Computed values

RuBi2 (Pnnm), on the lattice of RuSb2 by DFT-r2SCAN => average nearest-neighbor distance ⟨dNN⟩ 2.618 Å, average distance from the Bi site to its 6 nearest neighbors 2.887 Å
yttrium scandium indium nitride (YSc2In2N5) (#44), uniaxial [100] strain of +1%, laterally clamped by DFT-PBE => average nearest-neighbor distance ⟨dNN⟩ 2.311 Å, shortest In–neighbor distance in the first coordination shell 2.326 Å, maximum distance from In to its first-shell neighbors 2.465 Å
GeSc2Se2Te2 (I-4m2), +2% biaxial strain in the (001) plane, other dimensions held by DFT-r2SCAN => average nearest-neighbor distance ⟨dNN⟩ 2.773 Å, shortest Te–neighbor distance in the first coordination shell 2.858 Å, maximum distance from Te to its first-shell neighbors 2.951 Å
ordered W0.5Mo0.5Te2, sheet, -0.8% in-plane biaxial strain by DFT-PBE => average nearest-neighbor distance ⟨dNN⟩ 2.726 Å, vertical distance between the top and bottom atoms 3.640 Å, shortest Mo–neighbor distance in the first coordination shell 2.725 Å, maximum distance from Mo to its first-shell neighbors 2.727 Å
InGaN2 (R-3m), on the lattice of InAlN2 by DFT-PBEsol => average nearest-neighbor distance ⟨dNN⟩ 2.150 Å, average distance from the Ga site to its 6 nearest neighbors 2.114 Å
18R-zinc(II) sulfide, +1.5% (0001) biaxial strain, out-of-plane dimension fixed by DFT-PBE => average nearest-neighbor distance ⟨dNN⟩ 2.374 Å, shortest S–neighbor distance in the first coordination shell 2.372 Å, maximum distance from S to its first-shell neighbors 2.386 Å
TiSnS2Se2, sheet by DFT-r2SCAN => average nearest-neighbor distance ⟨dNN⟩ 2.517 Å, vertical distance between the top and bottom atoms 3.109 Å, unit-cell parameter a 3.617 Å, b-axis length 6.407 Å, average distance from the Ti site to its 6 nearest neighbors 2.528 Å
PtAu2CoSi4 (Pm), on the lattice of PtPd2CoSi4 by DFT-PBEsol => average nearest-neighbor distance ⟨dNN⟩ 2.338 Å, average distance from the Au site to its 10 nearest neighbors 2.663 Å
BaCaHf2O6 (P4/mmm), on the lattice of SrCaHf2O6 by DFT-PBE => average nearest-neighbor distance ⟨dNN⟩ 2.228 Å, average distance from the Ba site to its 12 nearest neighbors 2.932 Å
SnSSe, sheet by DFT-PBEsol => average nearest-neighbor distance ⟨dNN⟩ 2.626 Å, vertical distance between the top and bottom atoms 3.063 Å, unit-cell parameter a 3.724 Å, average distance from the Sn site to its 6 nearest neighbors 2.641 Å
intermetallic CuIn3 (#139), at the lattice parameters of AgIn3 by DFT-PBEsol => average nearest-neighbor distance ⟨dNN⟩ 3.161 Å, average distance from the Cu site to its 12 nearest neighbors 3.161 Å
barium zirconium titanium oxide (Ba2ZrTiO6) (#99), at the lattice parameters of Pb2ZrTiO6 by DFT (LDA) => average nearest-neighbor distance ⟨dNN⟩ 2.118 Å, average distance from the Ba site to its 4 nearest neighbors 2.750 Å
ordered Hf0.5Ti0.5N (#164), at the lattice parameters of HfMoN2 by DFT-PBE => average nearest-neighbor distance ⟨dNN⟩ 2.208 Å, average distance from the Ti site to its 6 nearest neighbors 2.171 Å
Ti3VC2N2 (#8), -3.6% (001) biaxial strain, out-of-plane dimension fixed by DFT-PBEsol => average nearest-neighbor distance ⟨dNN⟩ 2.024 Å, shortest V–neighbor distance in the first coordination shell 1.998 Å, maximum distance from V to its first-shell neighbors 2.123 Å
Hf2TiS3Se3 (#8), +1.5% (001) biaxial strain, out-of-plane dimension fixed by r²SCAN+D3(BJ) => average nearest-neighbor distance ⟨dNN⟩ 2.534 Å, shortest Hf–neighbor distance in the first coordination shell 2.535 Å, maximum distance from Hf to its first-shell neighbors 2.668 Å
ScGaBN3 (#164), at the lattice parameters of ScAlBN3 by DFT-r2SCAN => average nearest-neighbor distance ⟨dNN⟩ 1.742 Å, average distance from the Ga site to its 5 nearest neighbors 2.015 Å
NbS2Cl2 (#12), uniaxial [001] strain of -3.6%, laterally clamped by PBE+D3(BJ) => average nearest-neighbor distance ⟨dNN⟩ 2.321 Å, shortest Nb–neighbor distance in the first coordination shell 2.482 Å, maximum distance from Nb to its first-shell neighbors 2.870 Å
molybdenum carbide (Mo6C5) (#12), uniaxial [100] strain of +3%, laterally clamped by DFT-PBEsol => average nearest-neighbor distance ⟨dNN⟩ 2.062 Å, shortest C–neighbor distance in the first coordination shell 1.988 Å, maximum distance from C to its first-shell neighbors 2.237 Å
TaWTe4, sheet, +2% biaxial strain in its plane by DFT-PBEsol => average nearest-neighbor distance ⟨dNN⟩ 2.745 Å, vertical distance between the top and bottom atoms 3.735 Å, shortest W–neighbor distance in the first coordination shell 2.728 Å, maximum distance from W to its first-shell neighbors 2.755 Å
silver copper chromium oxide (AgCuCr2O4) (#12), [100], [010] shear strain component = +2.25% by DFT-PBEsol => average nearest-neighbor distance ⟨dNN⟩ 1.940 Å, shortest O–neighbor distance in the first coordination shell 1.889 Å, maximum distance from O to its first-shell neighbors 2.032 Å
ordered WS0.25Se1.75 (#156), uniaxial [11-20] strain of -3%, laterally clamped by PBE+D3(BJ) => average nearest-neighbor distance ⟨dNN⟩ 2.500 Å, shortest Se–neighbor distance in the first coordination shell 2.518 Å, maximum distance from Se to its first-shell neighbors 2.544 Å
vanadium niobium nitride (V2NbN3) (#187), at the lattice parameters of Ta2NbN3 by DFT-PBE => average nearest-neighbor distance ⟨dNN⟩ 2.221 Å, average distance from the V site to its 6 nearest neighbors 2.208 Å
PtPd3Ge2Si2 (#6), [010], [001] shear strain component = +2.25% by DFT-r2SCAN => average nearest-neighbor distance ⟨dNN⟩ 2.445 Å, shortest Si–neighbor distance in the first coordination shell 2.406 Å, maximum distance from Si to its first-shell neighbors 2.950 Å
BAl5N5P (P3m1), +2.4% uniaxial strain along [0001], other dimensions held by DFT (LDA) => average nearest-neighbor distance ⟨dNN⟩ 1.851 Å, shortest B–neighbor distance in the first coordination shell 1.594 Å, maximum distance from B to its first-shell neighbors 1.594 Å
manganese nickel chloride (MnNiCl4) (#65), [001], [010] shear strain component = +1.5% by DFT-PBE => average nearest-neighbor distance ⟨dNN⟩ 2.429 Å, shortest Mn–neighbor distance in the first coordination shell 2.460 Å, maximum distance from Mn to its first-shell neighbors 2.547 Å
ZnIn2S4 (indium zinc sulfide), sheet, -1.2% in-plane biaxial strain by DFT-PBE => average nearest-neighbor distance ⟨dNN⟩ 2.424 Å, vertical distance between the top and bottom atoms 9.822 Å, shortest Zn–neighbor distance in the first coordination shell 2.252 Å, maximum distance from Zn to its first-shell neighbors 2.252 Å
ScAlO3 (scandium aluminate) (#12), -2.25% (001) biaxial strain, out-of-plane dimension fixed by DFT-PBE => average nearest-neighbor distance ⟨dNN⟩ 1.901 Å, shortest Al–neighbor distance in the first coordination shell 1.782 Å, maximum distance from Al to its first-shell neighbors 2.098 Å
hafnium zirconium titanium nitride (Hf2ZrTi3N6) (#8), +2% (001) biaxial strain, out-of-plane dimension fixed by DFT-PBEsol => average nearest-neighbor distance ⟨dNN⟩ 2.152 Å, shortest Ti–neighbor distance in the first coordination shell 2.075 Å, maximum distance from Ti to its first-shell neighbors 2.377 Å
InGa2PBi2 (#119), uniaxial [100] strain of +2%, laterally clamped by DFT-PBEsol => average nearest-neighbor distance ⟨dNN⟩ 2.633 Å, shortest Ga–neighbor distance in the first coordination shell 2.492 Å, maximum distance from Ga to its first-shell neighbors 2.726 Å
platinum palladium germanide (PtPdGe2) (#31), uniaxial [100] strain of +2%, laterally clamped by DFT-PBE => average nearest-neighbor distance ⟨dNN⟩ 2.519 Å, shortest Pd–neighbor distance in the first coordination shell 2.511 Å, maximum distance from Pd to its first-shell neighbors 3.055 Å
potassium copper chromium sulfide (K4CuCrS4) (#23), +2% (001) biaxial strain, out-of-plane dimension fixed by DFT-PBEsol => average nearest-neighbor distance ⟨dNN⟩ 2.663 Å, shortest S–neighbor distance in the first coordination shell 2.292 Å, maximum distance from S to its first-shell neighbors 2.355 Å
MgCd3S2Se2 (#8), -3% (001) biaxial strain, out-of-plane dimension fixed by DFT-PBEsol => average nearest-neighbor distance ⟨dNN⟩ 2.476 Å, shortest S–neighbor distance in the first coordination shell 2.425 Å, maximum distance from S to its first-shell neighbors 2.511 Å